Simulation summary

When CaPd4Bi12 (Im-3) is calculated with r²SCAN+rVV10, the bulk modulus is 71 GPa.
When potassium hydrogen pyrosulfate (KHS2O7) (P2_1/c) is calculated with r²SCAN, the bulk modulus is 17 GPa.
We ran r²SCAN on Y3MgIn2 (Cmmm) and found that its bulk modulus is 57 GPa.
We ran r²SCAN+rVV10 on C4H7N5O (P-1) and found that its bulk modulus is 20 GPa.
We ran r²SCAN+rVV10 on Ba2NiIrSi2 (P-4m2) and found that its bulk modulus is 31 GPa.
We ran r²SCAN on Rh3IrPt4 (I4/mmm) and found that its bulk modulus is 288 GPa.
We ran r²SCAN on La4IrIn3 (P4/mmm) and found that its bulk modulus is 55 GPa.
We ran r²SCAN on K2Nd2IrO7 (R-3c) and found that its bulk modulus is 86 GPa.